Computed values

LDA run on Ga₄NP₂As in P3m1, No. 156, at 7.5 GPa finished: calculated E_g = 0.00 eV